Calculated properties

## MgNiVO(PO4)2 (Pnma)
r2SCAN+U results
mean net atomic charge of Mg from Bader analysis: 1.80 e
mean net atomic charge of Ni from Bader analysis: 1.43 e
mean net atomic charge of V from Bader analysis: 2.24 e
mean net atomic charge of P from Bader analysis: 3.89 e
mean net atomic charge of O from Bader analysis: -1.47 e

## La3SbP2 (Immm)
r2SCAN+rVV10 results
mean net atomic charge of La from Bader analysis: 1.67 e
mean net atomic charge of Sb from Bader analysis: -1.54 e
mean net atomic charge of P from Bader analysis: -1.74 e

## CaYGa (Pnma)
r2SCAN results
mean net atomic charge of Ca from Bader analysis: 1.25 e
mean net atomic charge of Y from Bader analysis: 1.35 e
mean net atomic charge of Ga from Bader analysis: -2.60 e

## NdRe2 Laves phase
r2SCAN results
mean net atomic charge of Nd from Bader analysis: 1.38 e
mean net atomic charge of Re from Bader analysis: -0.69 e

## PuTiO3Cl (C2/m)
r2SCAN+U results
mean net atomic charge of Pu from Bader analysis: 2.14 e
mean net atomic charge of Ti from Bader analysis: 2.38 e
mean net atomic charge of O from Bader analysis: -1.26 e
mean net atomic charge of Cl from Bader analysis: -0.75 e

## C8H10Br2MnN4O2 (C2/c)
r2SCAN+rVV10 results
mean net atomic charge of Mn from Bader analysis: 1.44 e
mean net atomic charge of C from Bader analysis: 0.59 e
mean net atomic charge of O from Bader analysis: -1.21 e
mean net atomic charge of N from Bader analysis: -1.35 e
mean net atomic charge of H from Bader analysis: 0.31 e
mean net atomic charge of Br from Bader analysis: -0.71 e

## SrSbTeO6 (P-31c)
r2SCAN results
mean net atomic charge of Sr from Bader analysis: 1.71 e
mean net atomic charge of Sb from Bader analysis: 3.02 e
mean net atomic charge of Te from Bader analysis: 2.79 e
mean net atomic charge of O from Bader analysis: -1.25 e

## CaAl2SiO6 (P1)
r2SCAN results
mean net atomic charge of Ca from Bader analysis: 1.62 e
mean net atomic charge of Al from Bader analysis: 2.58 e
mean net atomic charge of Si from Bader analysis: 3.32 e
mean net atomic charge of O from Bader analysis: -1.69 e

## MnZr4S8 (R-3m)
r2SCAN results
mean net atomic charge of Mn from Bader analysis: 1.28 e
mean net atomic charge of Zr from Bader analysis: 2.07 e
mean net atomic charge of S from Bader analysis: -1.20 e

## Rb2CuRhBr6 (P-3m1)
r2SCAN+rVV10 results
mean net atomic charge of Rb from Bader analysis: 0.86 e
mean net atomic charge of Cu from Bader analysis: 0.65 e
mean net atomic charge of Rh from Bader analysis: 0.70 e
mean net atomic charge of Br from Bader analysis: -0.51 e

## K2Pd(NO3)4 (P21/c)
r2SCAN results
mean net atomic charge of K from Bader analysis: 0.91 e
mean net atomic charge of Pd from Bader analysis: 1.02 e
mean net atomic charge of N from Bader analysis: 0.89 e
mean net atomic charge of O from Bader analysis: -0.53 e

## HfZnGa (P-6m2)
r2SCAN results
mean net atomic charge of Hf from Bader analysis: 1.32 e
mean net atomic charge of Zn from Bader analysis: -0.56 e
mean net atomic charge of Ga from Bader analysis: -0.76 e